Compound & Space group & System & Functional & Remark & Surface energy [J m⁻²] \\
\hline
InGeTe$_3$(10$\bar{1}$2) surface & P$\bar{3}$1m & - & r2SCAN+rVV10 & - & 0.3 \\
alpha-cadmium(II) chromate(011) surface & - & NSP calculation & r2SCAN meta-GGA & - & 0.5 \\
ScAl31Sb16P16 & C2 & (11-1) surface & r2SCAN meta-GGA & - & 0.8 \\
lithium aluminum diselenide(110) surface & I$\bar{4}$2d & - & r2SCAN meta-GGA & - & 0.6 \\
AuGa(210) surface & Pnma & - & RPBE & - & 0.5 \\
KGd(CO3)2 & Pmc21 & (001) surface & r2SCAN meta-GGA & - & 0.5 \\
LaNbN$_2$(111) surface & Pnma & - & r2SCAN meta-GGA & - & 1.5 \\
ordered Mg$_{0.5}$Hg$_{0.25}$Zn$_{0.25}$S(110) surface & I$\bar{4}$2m & - & r2SCAN meta-GGA & - & 0.5 \\
LiPdBi(110) surface & F$\bar{4}$3m & - & r2SCAN meta-GGA & - & 0.7 \\
ZnBeO$_2$(010) surface & Pna2$_1$ & - & r2SCAN meta-GGA & - & 1.3 \\
CaCdSeS(10$\bar{1}$0) surface & P3m1 & - & r2SCAN+rVV10 & - & 0.6 \\
aluminium trichloride(110) surface & C2/m & - & r2SCAN+rVV10 & - & 0.3 \\
CaAs & P-62m & (10-12) surface & r2SCAN+rVV10 & - & 0.9 \\
UZrC$_2$(10$\bar{1}$4) surface & R$\bar{3}$m & - & r2SCAN meta-GGA & - & 1.5 \\
BaYFe$_2$O$_5$(012) surface & Pmma & - & r2SCAN meta-GGA & may be polar & 0.9 \\
HfRhCu2 & I4/mmm & (110) surface & r2SCAN meta-GGA & - & 2.1 \\
Zr7SiO16 & P1 & (011) surface & r2SCAN meta-GGA & - & 1.2 \\
wurtz-stannite Ag$_2$CdSiS$_4$(230) surface & - & - & r2SCAN meta-GGA & perhaps lowered by a distortion & 0.3 \\
pyrite-type zinc diselenide(100) surface & Pa$\bar{3}$ & - & r2SCAN+rVV10 & - & 0.4 \\
Ba$_3$Nb$_4$O$_{12}$(001) surface & P4/mmm & - & r2SCAN meta-GGA & - & 1.0 \\
BaPtTeO$_6$(0001) surface & P312 & - & r2SCAN meta-GGA & - & 0.9 \\
Sr4PtO6 & R-3c & (12-32) surface & r2SCAN+rVV10 & - & 1.4 \\
LaGeBi & Cmcm & (130) surface & r2SCAN+rVV10 & - & 0.9 \\
La$_4$Ir(001) surface & I4$_1$/amd & - & DFT (PBEsol) & - & 0.8 \\